Computed values

At the HISS level, interstitial oxygen near the interface between amorphous Al$_{2}$O$_{3}$ and the underlying amorphous SiO$_{2}$ (interface 1, depth 4.7 Å into a-Al$_{2}$O$_{3}$, CN(Al) = 2 and CN(O) = 1 for charge +1, CN(Al) = 3 for charge -2) (remark: one site in one model; shallow levels aren't counted; includes a wider rearrangement of the stack; the defect moves or rebonds away from this site; its depth differs with its charge) shows a stable charge with the Fermi level at the VBM of amorphous Al2O3 of 1 e and a stable charge with the Fermi level at the CBM of amorphous Al2O3 of -2 e.